{"compound": "Sc4RhPt2Pd", "space_group": "R-3m", "system": "neutral antisite scandium on the palladium sublattice, 32-atom cell, from the pure elements", "method": "HSE06", "remark": "doubtful: it includes the strain energy of another functional's geometry", "formation energy [eV]": 2.64}
{"compound": "BaPdGeSi2", "space_group": "I4mm", "system": "neutral Pd-on-Si antisite, 45-atom cell, from the pure elements", "method": "PBEsol", "formation energy [eV]": 0.20}
{"compound": "Cd3Zn2SSe4", "space_group": "Cm", "system": "neutral cadmium-site vacancy (next to 3 S and 1 Se), 30-atom cell, from the pure elements", "method": "PBEsol", "formation energy [eV]": 3.62}
{"compound": "Co4Ni3Ag", "space_group": "P2/m", "system": "neutral nickel-site vacancy (next to 2 Ag, 7 Co and 3 Ni), 32-atom cell, from the pure elements", "method": "r2SCAN", "formation energy [eV]": 1.42}
{"compound": "CuGa5", "space_group": "I4/mcm", "system": "neutral copper self-interstitial, 24-atom cell, Cu-rich", "method": "PBEsol", "formation energy [eV]": 0.51}
{"compound": "Ti2Ir2CoCuAl2", "space_group": "P-4m2", "system": "neutral antisite cobalt on the iridium sublattice (site 1 of 2), 32-atom cell, from the pure elements", "method": "r2SCAN", "formation energy [eV]": 1.17}
{"compound": "Sc5CuS8", "space_group": "F-43m", "system": "neutral antisite copper on the sulfur sublattice (next to 4 Sc), 28-atom cell, from the pure elements", "method": "PET-OMat-S (machine-learned potential)", "formation energy [eV]": 4.61}
{"compound": "Ga3Al2As4Sb", "space_group": "Cm", "system": "neutral gallium-site vacancy (site 3 of 3), 30-atom cell, from the pure elements", "method": "r2SCAN", "formation energy [eV]": 2.93}
{"compound": "La2MnPt9", "space_group": "P4/mmm", "system": "neutral platinum-site vacancy (site 3 of 4), 24-atom cell, from the pure elements", "method": "PBEsol", "formation energy [eV]": 1.20}
{"compound": "Sr4GeTeI2", "space_group": "P2/m", "system": "neutral iodine-site vacancy (site 1 of 2), 32-atom cell, from the pure elements", "method": "MACE-MPA-0+D3(BJ) (machine-learned potential)", "formation energy [eV]": 3.89}
{"compound": "Pd6Ag5Sn", "space_group": "P2/m", "system": "neutral antisite silver on the palladium sublattice (next to 6 Ag, 4 Pd and 2 Sn), 24-atom cell, from the pure elements", "method": "r2SCAN", "formation energy [eV]": 0.42}
{"compound": "ScInAl", "space_group": "P-6m2", "system": "neutral Al vacancy, 36-atom cell, from the pure elements", "method": "TM", "remark": "doubtful: it includes the strain energy of another functional's geometry", "formation energy [eV]": 0.69}
{"compound": "Sr4SnP", "space_group": "P4/mmm", "system": "neutral antisite tin on the phosphorus sublattice, 24-atom cell, from the pure elements", "method": "TM", "remark": "doubtful: it includes the strain energy of another functional's geometry", "formation energy [eV]": 0.96}
{"compound": "Co13Ni3", "space_group": "Amm2", "system": "neutral nickel-site vacancy (next to 10 Co and 2 Ni), 32-atom cell, Ni-rich", "method": "PBEsol", "formation energy [eV]": 2.13}
{"compound": "MnCr2TeO8", "space_group": "Cmmm", "system": "neutral antisite manganese on the chromium sublattice, 24-atom cell, from the pure elements", "method": "r2SCAN+rVV10", "remark": "not the ground state", "formation energy [eV]": 0.75}
{"compound": "gersdorffite-P213 (NiAsS)", "system": "neutral sulfur-site vacancy, 24-atom cell, from the pure elements", "method": "LDA", "remark": "doubtful: it includes the strain energy of another functional's geometry", "formation energy [eV]": 2.56}
{"compound": "Ti5GaSb2", "space_group": "I4/mcm", "system": "neutral antimony-site vacancy, 32-atom cell, from the pure elements", "method": "r2SCAN+SOC", "remark": "doubtful: it includes the strain energy of another functional's geometry", "formation energy [eV]": 3.98}
{"compound": "BeB2C2", "space_group": "Pmmn", "system": "neutral B-on-C antisite (site 1 of 3), 40-atom cell, from the pure elements", "method": "r2SCAN", "formation energy [eV]": 2.59}
{"compound": "Zr3Ir2RhAl3", "space_group": "P31m", "system": "neutral antisite aluminum on the iridium sublattice, 27-atom cell, from the pure elements", "method": "TM", "remark": "doubtful: it includes the strain energy of another functional's geometry", "formation energy [eV]": 1.05}
{"compound": "ordered Cd0.125Zn0.875O", "space_group": "P3m1", "system": "neutral oxygen-site vacancy (site 5 of 8), 64-atom cell, from the pure elements", "method": "LDA", "remark": "doubtful: it includes the strain energy of another functional's geometry", "formation energy [eV]": 4.62}
{"compound": "Li2PdTeO6", "space_group": "R3", "system": "neutral O vacancy (site 1 of 2), 40-atom cell, from the pure elements", "method": "HSE06", "remark": "doubtful: it includes the strain energy of another functional's geometry", "formation energy [eV]": 2.33}
{"compound": "In3N2As", "space_group": "Cm", "system": "neutral As vacancy (site 1 of 2), 36-atom cell, from the pure elements", "method": "PBEsol", "formation energy [eV]": 1.00}
{"compound": "Ti4Cu3Al", "space_group": "P4mm", "system": "neutral titanium-site vacancy (site 3 of 4), 32-atom cell, from the pure elements", "method": "MACE-MPA-0 (machine-learned potential)", "formation energy [eV]": 2.28}
{"compound": "In3As2Sb", "space_group": "P6_3mc", "system": "neutral arsenic-site vacancy (site 1 of 2), 36-atom cell, from the pure elements", "method": "PET-OMat-S (machine-learned potential)", "formation energy [eV]": 2.00}
{"compound": "La2CoCuC", "space_group": "P4/mmm", "system": "neutral cobalt self-interstitial, 30-atom cell, from the pure elements", "method": "LDA", "remark": "doubtful: it includes the strain energy of another functional's geometry", "formation energy [eV]": 0.88}
{"compound": "Ca2MgCu2", "space_group": "P-3m1", "system": "neutral calcium-site vacancy, 30-atom cell, from the pure elements", "method": "PBEsol", "remark": "doubtful", "formation energy [eV]": 1.79}
{"compound": "NaAlSi", "space_group": "P4/nmm", "system": "neutral Si-on-Al antisite, 24-atom cell, from the pure elements", "method": "LDA", "remark": "doubtful: it includes the strain energy of another functional's geometry", "formation energy [eV]": 0.58}
{"compound": "ordered MnP0.5As0.5", "space_group": "Pmn2_1", "system": "neutral arsenic-site vacancy, 32-atom cell, from the pure elements", "method": "r2SCAN", "remark": "doubtful: it includes the strain energy of another functional's geometry", "formation energy [eV]": 1.59}
{"compound": "Ba2MgZn3Al4", "space_group": "P-4m2", "system": "neutral zinc-site vacancy (4-fold site), 30-atom cell, from the pure elements", "method": "PBEsol", "formation energy [eV]": 1.58}
{"compound": "HgNO3I", "space_group": "Pnma", "system": "neutral interstitial copper atom, 48-atom cell, from the pure elements", "method": "HSE06+D3(BJ)", "remark": "doubtful: it includes the strain energy of another functional's geometry", "formation energy [eV]": 1.41}
{"compound": "Ti3Cu2Al", "space_group": "P4/mmm", "system": "neutral interstitial hydrogen atom, 24-atom cell, from the pure elements", "method": "LDA", "remark": "doubtful: it includes the strain energy of another functional's geometry", "formation energy [eV]": -0.69}
{"compound": "BaAg2BSe4", "space_group": "I-42m", "system": "neutral boron-site vacancy, 32-atom cell, from the pure elements", "method": "PBEsol", "formation energy [eV]": 2.14}